Computed values

crystal, space group, theory, bulk modulus K [GPa]
Mg3WRh4, I4/mmm, PBEsol, 164
Hg3ZnCd4Se4Te4, "Cm, #8", Stillinger-Weber (force field), 48
Be2AsN3, "Cmc2_1, #36", PET-OMat-S (machine-learned potential), 186
Zn5STe4, "Imm2, #44", PBEsol, 54
V5CoPt4, P4/mmm, PBEsol, 266
AgZnRh4Sc2B, "I4mm, #107", MACE-MPA-0 (machine-learned potential), 147
HfZrSn6S16, Cm, PET-MAD-S 1.6+D3(BJ) (machine-learned potential), 37
AlGaInB2Sb5, "Cm, #8", PET-MAD-S 1.6 (machine-learned potential), 63
Hf2NiSi2, C2/m, SevenNet-0 (machine-learned potential), 166
GaAlInP2As, "C2, #5", PET-OMAD-S (machine-learned potential), 70
CrTaN, "P31m, #157", PBEsol, 298
YIr3Al2, P6/mmm, r2SCAN, 190
Cr3KCs2Te6, "C2/m, #12", MACE-MPA-0 (machine-learned potential), 33
Sn4SeSTe2, "Pm, #6", PET-MAD-S 1.6 (machine-learned potential), 22
Pt6NbTa2W3, "C2/m, #12", PET-OMat-S (machine-learned potential), 255
Ga2Pt2Rh, "P-3m1, #164", PET-OMat-S (machine-learned potential), 164
BiAg5Ba2S6, "C2/m, #12", PBEsol, 61
SnZnBeGeP4, "I-4, #82", r2SCAN, 82
MoTi2C3, "Pnma, #62", PET-OMat-S (machine-learned potential), 272
Al2AuCuSe4, "I-4, #82", PBEsol, 71
Sr2SH2, "P-3m1, #164", PET-MAD-S 1.6 (machine-learned potential), 45
H4NF-III, -, vdW-DF3-opt2, 53
AlNaFr2Cl6, "Fm-3m, #225", PET-MAD-S 1.6 (machine-learned potential), 25
Zn8SeTe7, "Pmm2, #25", HSE06, 49
Ag2SrTeS, "Cmcm, #63", PET-MAD-S 1.6+D3(BJ) (machine-learned potential), 47
Pt3Mg2Si, "R-3m, #166", PET-OMAD-S (machine-learned potential), 158
GaCrVTa5, "Pmm2, #25", PBEsol, 197
Ca2LaAu2, P4/mbm, PET-OMat-S (machine-learned potential), 43
SnGe4Se4Te, R3m, PET-MAD-S 1.6 (machine-learned potential), 29
Ti2SiGe3, "Pm, #6", PBEsol, 125
In8As2PSb5, "Cm, #8", PET-MAD-S 1.6+D3(BJ) (machine-learned potential), 50
Al2NiY, "Cmcm, #63", MACE-MPA-0 (machine-learned potential), 82